[r²SCAN] V_O defect in the interface region of SiO2 on Si(001), 5.9 Å into the amorphous SiO2 from interface 1, total charge 0, reaction: Si-Si + HCl → Si-Cl + H-Si (remark: one path at one site in one model; may include a change elsewhere in the stack; not checked against measurements): energy of the initial state relative to the neutral site alone and HCl in the gas = 0.37 eV, energy of the transition state relative to the neutral site alone and HCl in the gas = 2.31 eV, energy of the final state relative to the neutral site alone and HCl in the gas = 0.79 eV